DFT results

formula, symmetry, case, experiment, theory, computed band gap [eV]
MgEuK₄Te₄, "I222, #23", -, -, GGA-PBE, 0.32
CuHgSCl, Pmma, -, CuHgSCl (orthorhombic): band gap 1.52 eV (298 K), HSE06+D3, 2.22
CoTl₂O₃, "P2₁, #4", -, -, r2SCAN+U, 1.03
CdCsAs, "P6̄m2, #187", -, -, HSE06 hybrid DFT, 0.50
Ti3MoC2Se2, P63mc, no spin, -, GGA-PBE, 0.00
AlInO₃, "R3c, #161", -, -, GGA-PBE, 2.31
AlInTl₂Te₄, "I4̄2m, #121", -, -, HSE06 hybrid DFT, 1.09
In3AlH2Te4, P2/m, -, -, HSE06 hybrid DFT, 2.31